Compound; Symmetry; System; Functional; Remark; Result
C3Ta2Zr; I4/mmm; v_Zr^×, 30-atom simulation cell; optB88-vdW; -; density of states within about 0.4 eV of the Fermi energy 0.272 states/eV per atom
CdNa2O4Pb; P2/m; v_Na^× (site 1 of 2), 32-atom simulation cell; HSE06 hybrid DFT; -; "calculated largest energy gap near the Fermi level 1.150 eV; calculated energy gap between occupied and unoccupied states 0.000 eV; net magnetic moment of the simulation cell (spin only) 1 μB; max. atomic spin moment ms 0.163 μB"
GaInLaY; P4mm; (1 1 0) surface, 7.8 Å slab; r2SCAN+SOC; -; density of states within about 0.2 eV of the Fermi energy 1.084 states/eV per atom
NaO6Pb2Sc; R3; Bi_Pb (site 1 of 2), 1/6 substitution; DFT-LDA; doubtful: it includes the strain energy of another functional's geometry; ΔE_sub -0.1 eV
CaCu2Zn9; P6/mmm; In_Zn (8-fold site), 1/27 substitution; HSE06 hybrid DFT; -; density of states within about 0.4 eV of the Fermi energy 0.206 states/eV per atom
Zr3ON; R3c; -; BLYP; doubtful: it includes the strain energy of another functional's geometry; E_form -1.9 eV/atom
F2FeO2Sb; C2/c; Ti_Sb, 1/6 substitution; r2SCAN+rVV10; doubtful; "net magnetic moment of the simulation cell (spin only) 0.067 μB; max. atomic spin moment ms 4.079 μB"
Ba2O; P4/nmm; (1 0 0) surface, 12.6 Å slab; DFT-LDA; doubtful; workfunction 2.2 eV
B4HfTa; P6/mmm; Ta_Hf^×, 54-atom simulation cell; HSE06 hybrid DFT; -; density of states within about 0.4 eV of the Fermi energy 0.213 states/eV per atom
Ba2FeLaO6; Fm-3m; v_O^×, 30-atom simulation cell; DFT (PBEsol); not the ground state; "net magnetic moment of the simulation cell (spin only) 9 μB; max. atomic spin moment ms 2.846 μB"
PdCuIn4; I422; neutral Pd vacancy, 24-atom cell, from the pure elements; AM05; doubtful: it includes the strain energy of another functional's geometry; formation energy 1.6 eV
Cu3TaZn2; P4/mmm; H_i^×, 24-atom simulation cell; HSE06 hybrid DFT; -; density of states within about 0.4 eV of the Fermi energy 0.280 states/eV per atom
GeTaTi; P31m; v_Ti^×, 27-atom supercell, elemental reference states; r2SCAN+SOC; doubtful: it includes the strain energy of another functional's geometry; formation energy 1.3 eV
SrAgAuSnS4; C2; -; BEEF-vdW; -; directional harmonic mean hole mass ⟨1/mh*⟩⁻¹ 0.605 mₑ
Ba3Ge2Zn4; C2/m; (0 1 0) surface, 8.8 Å slab; r2SCAN+SOC; doubtful: it includes the strain energy of another functional's geometry; γ_surf 0.7 J/m^2
2H-WTe2; P63/mmc; sheet, 2 layers; HSE06 hybrid DFT; -; IP 5.0 eV
Cu3SbSe4; I-42m; Re substituting for Cu (site 2 of 2), 1 in 12; DFT (PBEsol); -; density of states within about 0.4 eV of the Fermi energy 0.416 states/eV per atom
Ir2MnNi6; P-1; -; DFT (PBEsol); "not the ground state; without LO-TO splitting"; highest optical phonon frequency at Γ 272 cm-1
AuInPd; R-3m; (11-20) surface, 4.4 Å slab; HSEsol+SOC; -; calculated bandgap 0.0 eV
AuPd6Sb2; C2/m; v_Au^×, 36-atom simulation cell; HSE06 hybrid DFT; -; density of states within about 0.4 eV of the Fermi energy 0.326 states/eV per atom
AgCu3; P4/mmm; (110) surface, 5.7 Å film; DFT (PBEsol); -; γ_surf 1.5 J/m^2
CuO6Ta2; P-1; (1 0 0) surface, 3.6 Å slab; MACE-MPA-0 (machine-learned potential); not the ground state; γ_surf 0.6 J/m^2
As3In5S3; Pm; v_As^× (site 2 of 2), 33-atom simulation cell; HSE06 hybrid DFT; -; "calculated largest energy gap near the Fermi level 0.749 eV; calculated energy gap between occupied and unoccupied states 0.000 eV"
Hg3Mg6S2Se4Te3; Cm; -; WC; doubtful: it includes the strain energy of another functional's geometry; E_form -0.9 eV/atom
Sr2Ag4SnGe3; P-4m2; -; DFT (PBEsol); -; density of states within about 0.4 eV of the Fermi energy 0.408 states/eV per atom
Ge3Si5Ti7W; Pm; v_Ti^× (site 3 of 7), 32-atom simulation cell; HSE06 hybrid DFT; -; density of states within about 0.4 eV of the Fermi energy 0.410 states/eV per atom
zinc-blende CSn; -; v_Sn^×, 32-atom simulation cell; r2SCAN meta-GGA; -; "mean radial displacement of the defect's first coordination shell (positive outward) 0.254 Å; max. displacement of host atoms 0.254 Å"
In7GaAsSb7; Cm; S substituting for Sb (site 1 of 7), 1 in 21; r2SCAN meta-GGA; -; calculated energy gap between occupied and unoccupied states 0.000 eV
Co5MnPt4; P4/m; -; DFT (PBEsol); -; "lattice constant a 5.882 Å; unit cell dimension c 3.657 Å; mass density 14.83 g/cm^3; mean distance to the closest neighbouring atom 2.591 Å; average bond length from Co to its 12 closest atoms 2.616 Å"
tetragonal antiperovskite ClHLi2O; -; -; r2SCAN+SOC; -; "calculated largest energy gap near the Fermi level 6.128 eV; calculated energy gap between occupied and unoccupied states 6.128 eV"
L12 GeNi3; -; -; r2SCAN meta-GGA; -; density of states within about 0.4 eV of the Fermi energy 0.649 states/eV per atom
Br4Cs3Rb; Cmmm; Se_Br (next to 5 Cs and 1 Rb), 1/16 substitution; HSE06 hybrid DFT; doubtful: two programs disagree under PBEsol; max. atomic spin moment ms 0.861 μB